r²SCAN+rVV10 predicts that Mo3Sb4AsTe2 (No. 139) has a magnetic moment per atom of 0.00 μ_B/atom.